First-principles data

HISS run on F on O's site in amorphous InGaZnO4 (cooled at 270 K/ps), at an O site originally bonded to Zn at 1.87 Å, Zn at 1.98 Å, In at 2.08 Å, In at 2.22 Å (remark: a learned potential made the glass; not checked against measurements; one site in one model; includes a lasting rearrangement of the glass) finished: (-/+) transition level below the conduction band = -0.45 eV
DFT-HSE06 run on F_O in amorphous Ga-Zn oxide (Ga:Zn = 1:5), where the host O had one 1.84 Å bond to Ga and three bonds to Zn of 1.96, 2.06 and 2.15 Å (remark: a learned potential made the glass; not checked against measurements; one site in one model; the ion has left its site, so it's more like an interstitial near a neutral vacancy) finished: (-/+) transition level below the conduction band = -0.11 eV